crystal & space group & system & functional & remark & result \\
\hline
an α-In2Se3-type monolayer of In2S3 & - & at -1% biaxial strain, relaxed from a polar start, fourfold metal below and sixfold above & LDA & not checked against measurements; another form is lower than the polar one & lattice constant 3.787 Å; thickness between its outer atomic planes 6.37 Å; height of the middle anion above the metals' mean 0.383 Å; out-of-plane 2D polarization (positive upward) -13.67 pC/m; electrostatic potential step (vacuum above minus below) -1.544 V; mean in-plane 2D stress (positive if tensile) -1.20 N/m \\
reaction Rh(acac)(cod)* → Rh(cod)* + acac* on Rh(111) precovered with 3.8 NH per nm² & - & 1.57 nm² cell, acac: acetylacetonate, cod: 1,5-cyclooctadiene & harmonic transition-state theory on r2SCAN+rVV10//rev-vdW-DF2 & the same calculation in rev-vdW-DF2 missed its lab check on clean surfaces' barriers; any barrier to entering the layer is left out; DFT didn't follow the whole path; the slab's lower magnetic state isn't used; may be too fast, as any rise to the separated fragments isn't counted & log10 of the reaction probability per collision from the gas (300 °C, if the layer doesn't block it) 0.0 \\
polar orthorhombic (Pca21) ZrO$_{2}$ with Gd on 6.25% of the cation sites and compensating vacancies on 1.56% of the O sites & - & ε$_{biax}$ = -2%, (001) film, one Zr$_{30}$Gd$_{2}$O$_{63}$ SQS, monodomain, axes: 1 long, 3 along P (P = 0 in fluorite) & LDA & not checked against measurements; the polar phase is strongly distorted; functionals disagree widely & piezoelectric constant e33 2.37 C/m² \\
monoclinic HfO2 & P21/c & Fe on Hf's site, net spin 6 μB at charge +2 and 5 μB at charge +1 & r2SCAN & the same atoms are lower as another defect; the spin is unsure; one charge would lose its carrier to a band; the host also self-traps holes; such energies were too low in their lab check & vertical photoionization energy (hole release from charge +2) 0.43 eV \\